| Compound | System | Method | Remark | Forward barrier Ea,fwd, referenced to the adsorbed reactant [eV] |
|---|---|---|---|---|
| elementary step SiH2I2* → SiH2I* + I* on NiSi(111) (Ni/Si termination, CO precoverage 8.6 nm⁻²) | simulation cell of 1.16 nm² in the surface plane | rev-vdW-DF2 | this method missed its lab check on clean surfaces' barriers; the surface itself rearranges; it may split as it lands; the layer rearranges into a higher form than its reference, and a lower one may exist | 1.99 |